formula; symmetry; system; functional; remark; variation in defect formation energy with Fermi level at the top of the valence band, charge state +1, isotropic volume change of -1.5% [meV]; variation in defect formation energy with Fermi level at the top of the valence band, charge state +1, isotropic volume change of +1.5% [meV]; formation enthalpy change of the defect in charge state +1 with -2% equibiaxial strain in the (001) plane, Fermi energy at the valence-band edge [meV]; formation enthalpy change of the defect in charge state +1 with +2% equibiaxial strain in the (001) plane, Fermi energy at the valence-band edge [meV]; strain-induced shift in formation energy for the lowest-energy defect orientation, uniaxial stress along [100], -1% strain, q = +1, E_F = E_VBM [meV]; strain-induced shift in formation energy for the lowest-energy defect orientation, uniaxial stress along [100], +1% strain, q = +1, E_F = E_VBM [meV]
4H-SiC; P6₃mc; substitutional Ti impurity at the Si site next to a substitutional As impurity at the Si site, most stable configuration of each charge state; HSE06; "the pair may not be bound; not checked against measurements"; 156; -151; 506; -354; 151; -54